Formula  Space group  Case  Functional  CQ(⁷⁵As) [MHz]  Asymmetry parameter η  Spin density integrated over the atom's Voronoi cell [electrons]  Atomic p spin population ρp (PAW sphere) [electrons]  Atomic d spin population ρd (PAW sphere) [electrons]
zinc-blende GaAs  F-43m  interstitial Pt, charge +1, spin 1/2, about C1 symmetry, nucleus: As with 4 Ga at 2.46 to 2.54 Å and 1 Pt at 2.62 Å, 4.28 Å from the atom with the most spin  HSE06 hybrid DFT  65.3  0.22  0.040  0.021  0.001